Simulation summary

Calculations on a neutral O atom on C's site in H-covered 4H-SiC(000-1) (0.98 nm² cell) with HSE06-D3(BJ)//r2SCAN+rVV10 (remark: r2SCAN+rVV10 missed its lab check; a state is metallic, and so sensitive to the k-mesh; includes a rearrangement of the surface; its electronic state is in doubt) yield a segregation energy from the fifth atomic layer to the top atomic layer, with that site's H gone to the gas as ½ H2 (negative if favourable) of -1.29 eV.